Computed values

| Crystal | Functional | Shortest C–Al bond length between adsorbate and surface [Å] | Shortest N–Al bond length between adsorbate and surface [Å] | d_max(C-C) within the adsorbate [Å] | r_max(C–N), adsorbate-internal bonds [Å] |
|---|---|---|---|---|---|
| adsorbed CH3CH(CH3)NCHCH on Al-terminated NiAl(100) | rev-vdW-DF2 | 2.04 | 1.95 | 1.53 | 1.49 |